When rhombohedral Au2AgNiBa6 in R3, No. 146 is calculated with DFT (r2SCAN), the mean net atomic charge of Ba from Bader analysis is 0.99 e, the mean net atomic charge of Ni from Bader analysis is -1.61 e, the mean net atomic charge of Ag from Bader analysis is -1.28 e and the mean net atomic charge of Au from Bader analysis is -1.52 e. When tetragonal Pt6NiTi in P4/mmm, No. 123 is calculated with DFT (r2SCAN), the mean net atomic charge of Ti from Bader analysis is 1.70 e, the mean net atomic charge of Ni from Bader analysis is 0.54 e and the mean net atomic charge of Pt from Bader analysis is -0.37 e. We ran DFT (r2SCAN) on hexagonal Ni3Hf in P6_3/mmc, No. 194 and found that its mean net atomic charge of Hf from Bader analysis is 1.64 e and its mean net atomic charge of Ni from Bader analysis is -0.55 e. When monoclinic FeSeO4F in C2/c, No. 15 is calculated with r²SCAN+U, the mean net atomic charge of Fe from Bader analysis is 2.10 e, the mean net atomic charge of Se from Bader analysis is 3.05 e, the mean net atomic charge of O from Bader analysis is -1.10 e and the mean net atomic charge of F from Bader analysis is -0.74 e. We ran DFT (r2SCAN) on hexagonal Sn2In3AuCa3 in P-62m, No. 189 and found that its mean net atomic charge of Ca from Bader analysis is 1.38 e, its mean net atomic charge of Au from Bader analysis is -1.38 e, its mean net atomic charge of In from Bader analysis is -0.03 e and its mean net atomic charge of Sn from Bader analysis is -1.34 e. When monoclinic NbTiSc2N4 in P2/m, No. 10 is calculated with DFT (r2SCAN), the mean net atomic charge of Sc from Bader analysis is 1.79 e, the mean net atomic charge of Ti from Bader analysis is 1.86 e, the mean net atomic charge of Nb from Bader analysis is 1.98 e and the mean net atomic charge of N from Bader analysis is -1.85 e. When orthorhombic Au3Sr in Pmmm, No. 47 is calculated with DFT (r2SCAN), the mean net atomic charge of Sr from Bader analysis is 1.48 e and the mean net atomic charge of Au from Bader analysis is -0.49 e. When tetragonal Fe3MnSi8 in P4/mmm, No. 123 is calculated with DFT (r2SCAN), the mean net atomic charge of Mn from Bader analysis is -0.15 e, the mean net atomic charge of Fe from Bader analysis is -0.54 e and the mean net atomic charge of Si from Bader analysis is 0.22 e.